Rb2K2OAt2 [I4/mmm] by HSE06 => calculated smallest direct gap 2.02 eV, calculated Eg (with SOC) 1.99 eV, calculated minimum direct band gap with spin-orbit coupling 1.99 eV
TlY(CO3)2 [C2/c] by r2SCAN => density of states effective mass for electrons 2.5 m0, effective density of states in the conduction band at room temperature 1e+20 per cm³, energy separation to the next conduction band 0.10 eV, mh 2.2 m0, hole DOS effective mass 3.8 m0, Nv at room temperature 1.9e+20 per cm³
RbSe2IO8 [C2/m] by r2SCAN => electron band mass 0.78 m0
Ce2SeS2 [Immm] by r2SCAN+rVV10 => E above hull 84 meV atom⁻¹, cohesive energy per atom 5.77 eV/atom, theoretical density 4.43 g/cm³
MgCu2Zn4 [I4/mmm] by r2SCAN => ε2 at 3 eV excluding the intraband (Drude) term 13, ε2 at 5 eV excluding the intraband (Drude) term 4.2
Ba2IrPdGe [P4/nmm] by r2SCAN => N(EF) including spin-orbit coupling 0.33 per eV per atom
Sc3RhIr2Sn3 [P-62m] by r2SCAN => elastic constant C11 242 GPa, elastic constant C12 114 GPa, elastic constant C13 113 GPa, elastic constant C33 134 GPa, elastic constant C44 78.2 GPa
Li3IBr2 [Imm2] by r2SCAN+rVV10 => electron band mass 0.40 m0